DFT results

gas-phase reaction MoH2Cp2 + Si(NH2)(OSiH3)3 → MoH(NHSi(OSiH3)3)Cp2 + H2, second reactant: a molecular model of an amino group on oxide; surface modeled: silicon oxynitride by transition-state theory with Eckart tunneling on PW6B95-D3(BJ)//ωB97X-D3(BJ) (remark: not checked against measurements) => log₁₀ of the second-order rate constant (cm³ molecule⁻¹ s⁻¹) in the infinite-pressure limit at 100 °C -48.6, log₁₀ of the second-order rate constant (cm³ molecule⁻¹ s⁻¹) in the infinite-pressure limit at 200 °C -42.1, log₁₀ of the second-order rate constant (cm³ molecule⁻¹ s⁻¹) in the infinite-pressure limit at 300 °C -37.8, log₁₀ of the second-order rate constant (cm³ molecule⁻¹ s⁻¹) in the infinite-pressure limit at 400 °C -34.7